SrCu₂CdSb₂ in P3̄m1 was studied in r2SCAN+SOC, where its ΔEf equals -0.38 eV per atom. CaTiPb₂O₆ in F4̄3m was studied in mBJ, where its onset of the high-absorption region (α ≥ 10/μm) equals 3.714 eV, its R(589 nm) equals 16.55 %, its n(589 nm) equals 2.372, its optical extinction coefficient at a wavelength of 589 nm equals 0.000, its n(193 nm) equals 2.303 and its optical extinction coefficient at a wavelength of 193 nm equals 1.769.